Within r2SCAN, barium platinum germanide (BaPtGe2) (Cmcm) is found to have a net magnetization of 0.00 μ_B/atom. ZrCu5Al7 (Imm2) was studied in r2SCAN, where its net magnetization equals 0.00 μ_B/atom. Within r2SCAN, scandium ruthenium germanide (ScRuGe) (P-62m) is found to have a net magnetization of 0.00 μ_B/atom. Within r2SCAN, Ba2PCl (R-3m) is found to have a net magnetization of 0.00 μ_B/atom. Within r2SCAN, calcium bismuth manganese oxide (Ca2BiMnO6) (P2_1/c) is found to have a net magnetization of 0.00 μ_B/atom. Within vdW-DF3-opt2, hexagonal Sb2Te (P-3m1) is found to have a net magnetization of 0.00 μ_B/atom. Within r2SCANh, Sr24Sn3GeO32 (Pm-3m) is found to have a net magnetization of 0.00 μ_B/atom. Within r2SCAN+U+rVV10, paratellurite (TeO2) is found to have a net magnetization of 0.00 μ_B/atom.